Calculated properties

At the r2SCAN level, monoclinic Sc$_2$CoAlGe in C2/m shows an avg. NN distance at the Al site (9 neighbors) of 2.782 Å.

According to r2SCAN+rVV10, GePtS3Se in Pm has an E$_{form}$ of -0.46 eV per atom.

At the PBEsol level, tetragonal WCo$_2$Zn in P4/mmm ((001) plane strained biaxially by -0.8%) shows a DOS near E$_F$ (about ±0.2 eV) of 0.716 states/eV per atom, a Fermi velocity averaged over the Fermi surface of 4.011 10⁵ m/s, a strain energy per atom of 1.590 meV atom⁻¹ and an average in-plane stress (tensile positive) of -2.502 GPa.

At the LDA level, monoclinic ZnNbVO$_6$ in Cm (-2% [100] uniaxial strain) shows a calculated lowest direct band-gap energy E$_{dir}$ of 2.490 eV.

According to HSEsol, monoclinic PbGe$_4$O$_9$ in C2 (uniaxial [100] strain of +3.6%, laterally clamped) has a calculated lowest direct band-gap energy E$_{dir}$ of 5.276 eV.

According to r2SCAN+SOC, tetragonal Co$_6$LiZnGa$_4$ in I4/mmm ((100) plane strained biaxially by -0.5%) has a DOS near E$_F$ (about ±0.4 eV) of 0.644 states/eV per atom.

At the r2SCAN level, Ta2NbMo3 in I4/mmm (I4/mmm order with 56% unlike pairs) shows a DOS near E$_F$ (about ±0.4 eV) of 0.741 states/eV per atom and a total-energy difference E − E(ordered P4/mmm) of 0.571 meV atom⁻¹.

According to r2SCAN, Zn7Cu in Fmmm has a maximum distance from Zn to its first-shell neighbors of 2.871 Å.

At the r2SCAN level, CrMnIrNi in Pmmm (remark: not the ground state; doubtful) shows an incompressibility of 303 GPa.

At the BEEF-vdW level, trigonal VMo$_3$S$_7$Te in P3m1 shows a DOS near E$_F$ (about ±0.4 eV) of 0.228 states/eV per atom, a near-E$_F$ spin polarization of -23.95 % and a max. atomic spin moment m$_s$ of 0.770 Bohr magnetons.

According to HSE06, tetragonal Y$_2$Cu$_4$Bi$_5$ in I4/mmm (in the Y$_2$Cu$_4$Sb$_5$ lattice) has a DOS near E$_F$ (about ±0.4 eV) of 0.244 states/eV per atom.

According to r2SCAN, monoclinic TaFe$_2$S$_4$ in Cm (in the VFe$_2$S$_4$ lattice) has a calculated VBM–CBM gap of 0.00 eV.

According to HSE06, MgHg2ZnTe4 in R3m has a calculated VBM–CBM gap of 0.00 eV.

According to HSE06+D3(BJ), monoclinic C$_5$FeO$_5$ in C2/c (P = 3 GPa) has a calculated VBM–CBM gap of 4.70 eV.

At the vdW-DF-cx level, triclinic C$_5$H$_7$N$_{11}$O$_6$ in P$\bar{1}$ (P = 1 GPa) (remark: doubtful) shows an electron band mass of 5.26 m_0.

According to MACE-MPA-0 (machine-learned potential), tetragonal Co$_2$Pt$_2$PdNi in P4mm has a C44 of 123.5 GPa, a polycrystalline Poisson's ratio ν (Hill average) of 0.308, a longitudinal sound velocity v$_l$ (polycrystalline) of 4.904 km/s, an isotropic aggregate V$_S$ of 2.582 km/s and a Debye characteristic temperature from elastic data of 361.6 K.